Calculated properties

ScAgSn2 [P4/mmm] by PET-OMAD-S (machine-learned potential) → elastic stiffness constant C44 26.30 GPa, Poisson's ratio (Hill) 0.340, polycrystalline longitudinal sound velocity 3.833 km s⁻¹, aggregate shear-wave velocity V_S 1.885 km s⁻¹, Debye temperature from elastic constants 229.2 K
Au4SnSiS6 [Cm] by DFT (PBEsol) → volume 25 A^3/atom